[DFT-PBEsol] hydroxylated α-cristobalite SiO₂(101) (single silanols, 4.9 OH/nm²), band of the Ru-C stretch of CH bonded to two C and Ru (mixed with the skeletal bend at C bonded to three C and Ru; skeletal bend at Ru bonded to five C and two O; one mode per cell) at the reacting site after the step O-H* + Ru(EtCp)(dmpd) → O-Ru(dmpd)* + EtCpH (dmpd = 2,4-dimethylpentadienyl), 1.6 nm² cell (remark: not checked against measurements; the product may have lower forms): IR band intensity per simulation cell (electric field along the surface normal) = 0.0 km/mol